* low-density a-InGaZnO₄ (ρ = 5.53 g/cm³), O atom (bonded to 1 In, 1 Ga and 1 Zn at 1.82 to 2.15 Å), defect-free, quenched sample 4: HSE06 on r2SCAN geometries (remark: such values missed their lab check; a learned potential made the glass) oxygen-17 quadrupolar coupling C_Q 6.08 MHz